With PBE, we obtain for TaOs$_{3}$SiB (space group P$\bar{6}$2m) (compare: mixture) a volume in PBE of 12.96 Å³ per atom and a formation energy in PBE of -0.401 eV per atom.

With rev-vdW-DF2, we obtain for As$_{2}$SeS$_{2}$ (space group C2/c) a magnetic moment of 0.00 μB/atom.

Calculations on Sr2MgPoO6 (space group R3) with DD-r2SCANH with spin-orbit coupling yield an excess of the least direct gap over the band gap by DD-r2SCANH of 0.24 eV.

Calculations on PbBrF (space group P4/nmm) with r2SCAN+rVV10 yield a formation energy of -1.88 eV/atom.

Calculations on Bi$_{3}$AlO$_{6}$ (space group R3) with r2SCAN+D4 yield a volume of 14.0 Å³/atom.

Calculations on Na$_{2}$Ti$_{3}$O$_{7}$ (space group P2$_{1}$/m) with r2SCAN yield a density of 3.46 g/cm³, an energy above competing phases of 8 meV/atom and a cohesive energy of 6.03 eV/atom. Experiment gives it a density of 3.507 g/cm³.

With HSE06, we obtain for NaTl$_{3}$S$_{4}$ (space group I422) a calculated least direct gap of 2.26 eV.

With PBE, we obtain for MnSe (space group Pm$\bar{3}$m) a largest atomic moment of 3.80 μB, a magnetisation of 0.00 T, a size of the spin polarisation at Fermi level of 0.0 % and a lead of parallel spins over the best other order of -101 meV per magnetic atom.